Computed values

At the r2SCAN+rVV10 level, Hf0.5Zr0.5O2 in the tetragonal P42/nmc phase with 3.12% calcium and 3.12% tungsten substitution on the cation sublattice (zero stress, one Hf15Zr15CaWO64 special quasirandom structure (SQS)) (remark: not checked against measurements) shows a mean electronic dielectric constant of 4.93.